crystal; space group; case; functional; remark; a-axis lattice thermal conductivity of a single 100 nm grain [W m-1 K-1]; intragranular κ_lat along the b axis (grain size 100 nm) [W m-1 K-1]; lattice contribution to the thermal conductivity along c within one grain of size 100 nm [W m-1 K-1]
AuBiPb2S3Te2; Pmmn; 300 K; r2SCAN+rVV10; "metallic, and in good metals electrons carry most of the heat; the lattice part leaves out scattering by electrons, so may be too high"; 1.8; 1.1; 0.32
Cs2SnAs2O6; P-3m1; at 300 K; r2SCAN; -; 2.6; 2.6; 0.51